First-principles data

compound, symmetry, system, functional, remark, result
Rh-Cu-Ni-Al compound Rh6CuNiAl4, I4/mmm, -2.25% isotropic strain within the (100) plane, AM05, -, total magnetic moment per atom 0.13 μB/atom
RuNi2Cu, P-6m2, -, PBEsol, -, enthalpy of formation 0.10 eV/atom
Cu2CdSnSSe3, Cm, "+3% uniaxial strain along [010], other dimensions held", MACE-MPA-0 (machine-learned potential), without LO-TO splitting, top zone-centre optical mode 275 cm-1
Cd6Te5Se, Cm, -, r2SCAN, -, volume 34.1 Å3/atom